Q: What does PBE+D3(BJ) give for a P atom occupying a S lattice site (P_S) (next to 3 Sb) in SbNbS₄ (space group P6̄m2, no. 187) (site fraction 1/16)?
A: The density of states within about 0.4 eV of the Fermi level is 0.528 states/eV per atom.

Q: What does PET-OMat-S (machine-learned potential) give for a Cd atom occupying an In lattice site (Cd_In) (site 3 of 3) in ScIn₃O₆ (space group R3, no. 146) (site fraction 1/12)?
A: The substitution energy is 2.08 eV.

Measurements on bulk Ag2Se (P212121) find a band gap of 0.08 eV (293 K).
Task: estimate the HSE06 result for the (001) surface of Ag2Se (space group P212121) (15.4 Å film).
Answer: calculated band gap 0.35 eV

In experiments on bulk CsI (Pm-3m), the band gap is 6.2 eV.
Task: estimate the HSE06 result for the CsI(001) surface (space group Fm3̄m, no. 225) (film 11.4 angstroms in thickness).
Answer: calculated band gap 4.90 eV

Q: What does RPBE give for the CuInTe₂(112̄0) surface (space group P3m1, no. 156) (film 6.6 angstroms in thickness) (remark: doubtful: it includes the strain energy of another functional's geometry)?
A: The surface energy is 0.13 J/m².

Task: estimate the r²SCAN result for the TiNbSi₄(100) surface (space group Pmma, no. 51) (film 7.1 angstroms in thickness) (remark: doubtful: it includes the strain energy of another functional's geometry).
Answer: surface energy 1.55 J/m²

Task: estimate the PBE result for Al₃InN₂As₂ (space group P3m1, no. 156).
Answer: density of states within about 0.4 eV of the Fermi level 0.103 states/eV per atom

Task: estimate the PBEsol result for the Ti₂CN(101̄0) surface (space group R3̄m, no. 166) (film 4.3 angstroms in thickness).
Answer: work function 4.03 eV

Task: estimate the LAK result for Ga5N2PSbAs (space group Cm) (remark: doubtful: it includes the strain energy of another functional's geometry).
Answer: energy of mixing from Ga5N2PAs2 and Ga5N2PSb2 in the Cm structure -0.455 meV/atom

Task: estimate the r²SCAN result for a C atom occupying a N lattice site (C_N) (next to 1 Nb and 1 Ta) in Ta₃NbN₄O₄ (space group Cm, no. 8) (C doping level: 25%).
Answer: net spin moment of the cell 1 μB and largest spin moment on one atom 0.330 μB

Q: What does PBEsol give for a neutral O vacancy in anatase TiO2 (space group I41/amd) (30-atom cell) (remark: doubtful)?
A: The net spin moment of the cell is 0.392 μB and the largest spin moment on one atom is 0.040 μB.

Q: What does MACE-MPA-0 (machine-learned potential) give for YTaMo4 (space group F-43m)?
A: The bulk modulus is 171 GPa.

In the lab, bulk AlSb (zincblende, F-43m) shows a smallest direct gap of 2.3 eV (0 K, at zone centre).
Q: What does r²SCAN give for the AlSb(110) surface (space group F4̄3m, no. 216) (film 15.4 angstroms in thickness)?
A: The calculated smallest direct gap is 1.533 eV.

Task: estimate the LDA result for the GeSiO₄(100) surface (space group Cmmm, no. 65) (film 6.1 angstroms in thickness) (remark: doubtful: it includes the strain energy of another functional's geometry).
Answer: surface energy 1.29 J/m²

Task: estimate the RPBE result for Pb substituting for Ba (site 1 of 2) in Ba3HfTi2O9 (space group Pmm2) (1 in 6) (remark: doubtful: it includes the strain energy of another functional's geometry).
Answer: substitution energy 3.59 eV

When V2O5 (Pmmn) is measured, the electron affinity is 6.46 eV.
Q: What does PBE+U give for the alpha-V₂O₅(010) surface (space group Pmmn, no. 59) (film 17.3 angstroms in thickness)?
A: The electron affinity is 4.98 eV.

Task: estimate the PBE result for the (11-20) surface of Ge3C (space group P63mc) (7.3 Å film).
Answer: mean distance to the nearest neighbour 2.094 Å, distance between the film's outermost nuclei 6.859 Å and shortest distance between two atoms 1.937 Å

Q: What does r²SCAN give for a neutral P-site vacancy (V_P) (site 3 of 5) in InGa₃AlP₅ (space group R3m, no. 160) (40-atom host supercell)?
A: The mean outward shift of the defect site's first shell of neighbours is -0.117 Å and the largest shift of a host atom is 0.439 Å.

Task: estimate the Stillinger-Weber (force field) result for HgZnSSe (space group R3m, no. 160).
Answer: volume 24.0 Å³ per atom

As measured, CdS (phase not stated) has an ionisation energy of 7.26 eV (photothreshold).
Task: estimate the HSE06 result for the CdS(101̄0) surface (space group P6₃mc, no. 186) (film 10.9 angstroms in thickness).
Answer: ionization potential 6.35 eV

Task: estimate the PBEsol result for Ga₃Al₃As₅P (space group Cm, no. 8).
Answer: energy of formation -0.38 eV per atom

Task: estimate the PBEsol result for Cu6In3ScGa2O12 (space group P-31m).
Answer: volume 12.6 Å³ per atom

Q: What does RPBE give for the Li₄NH(110) surface (space group I4₁/a, no. 88) (film 6.8 angstroms in thickness)?
A: The ionization potential is 3.05 eV.

Q: What does MACE-MPA-0 (machine-learned potential) give for the (110) surface of half-Heusler ZrCoSb (space group F-43m) (8.6 Å film)?
A: The surface energy is 1.53 J/m².

Task: estimate the PBE result for K₂WBr₅Cl (space group I4mm, no. 107) (remark: doubtful).
Answer: density of states within about 0.4 eV of the Fermi level 0.766 states/eV per atom

Task: estimate the r²SCAN result for the Na₂CdPb(110) surface (space group F4̄3m, no. 216) (film 10.6 angstroms in thickness) (remark: doubtful).
Answer: density of states within about 0.2 eV of the Fermi level 0.146 states/eV per atom

Q: What does PBE0 give for W₂Mo₂Se₇Te (space group Pm, no. 6)?
A: The calculated widest gap near the Fermi level is 2.040 eV and the calculated gap between filled and empty levels is 2.040 eV.

In the lab, MgO (Fm-3m) shows an electron affinity of 1.2 eV.
Q: What does PBE+D3 give for the rock salt MgO(001) surface (film 16.8 angstroms in thickness)?
A: The electron affinity is 1.09 eV.

Q: What does LDA give for a N atom occupying an O lattice site (N_O) in α-AgGaO₂ (site fraction 1/14) (remark: doubtful: the moment doesn't fit the electron count, so bands are partly filled on this k-mesh)?
A: The net spin moment of the cell is 0.698 μB and the largest spin moment on one atom is 0.132 μB.

Q: What does r²SCAN give for the WGeSi(010) surface (space group Cmcm, no. 63) (film 12.1 angstroms in thickness)?
A: The work function is 4.35 eV.

Q: What does PBEsol give for the (110) surface of Li3In (space group Fm-3m) (4.7 Å film) (remark: doubtful: it includes the strain energy of another functional's geometry)?
A: The surface energy is 0.65 J/m².

Q: What does PW91 give for the NiSi(010) surface (space group Pmmn, no. 59) (film 8.2 angstroms in thickness) (remark: doubtful: it includes the strain energy of another functional's geometry)?
A: The surface energy is 1.54 J/m².